Computed values

Within DFT-r2SCAN, GaIn4La15 [P4/mmm, no. 123] is found to have a D(EF) of 1.26 per eV per atom.
Sc(IO3)3 [R-3] was studied in r2SCAN+rVV10, where its modulus of rigidity (G) equals 21.9 GPa, its tensile modulus equals 56.0 GPa, its Poisson ratio (ν) equals 0.28, its density ρ equals 4.99 g/cc, its B equals 40.4 GPa and its elastic anisotropy index Aᵁ equals 2.0.
La3ONSe2 [C2/m, no. 12] was studied in DFT-r2SCAN, where its average Bader volume of La equals 21.5 Å3, its average Bader volume of O equals 15.4 Å3, its average Bader volume of N equals 17.7 Å3 and its average Bader volume of Se equals 36.1 Å3.
Within DFT-r2SCAN, Au8Y [I4/mmm, no. 139] is found to have a spectral extent of optical hyperbolicity of 0.00 eV and an interband ε2 averaged over 800–2500 nm of 51.